DFT results

| formula | space group | case | theory | electronic permittivity, as AMSET was given it |
|---|---|---|---|---|
| InWO4 | C2/m, #12 | temperature: 600, bands: hse06, carriers: holes, doping: 19 | perturbation theory (r2SCAN+U) | 5.9 |
| TlCuO | I41/a, #88 | temperature: 900, bands: hse06, carriers: electrons, doping: 19 | perturbation theory (r2SCAN+U) | 7.1 |